Computed values

compound & system & method & remark & interaction energy (1.3 Å apart) [eV] & interaction energy (1.4 Å apart) [eV] & interaction energy (1.5 Å apart) [eV] & interaction energy (1.6 Å apart) [eV] & interaction energy (1.8 Å apart) [eV] & interaction energy (2 Å apart) [eV] \\
\hline
isolated neutral Co–La atom pair & lowest state found, referenced to the free atoms & scalar-relativistic CCSD(T) & not checked against measurements; less sure, as one determinant describes the pair poorly & 27.01 & 14.61 & 6.945 & 2.328 & -1.757 & -2.535 \\